{"compound": "Zr4PdHg", "space_group": "P4/mmm", "method": "r2SCAN", "cell parameter a [Å]": 3.335, "lattice parameter c [Å]": 11.45, "ρ [g/cm3]": 8.765, "mean nearest-neighbour (NN) spacing [Å]": 2.989}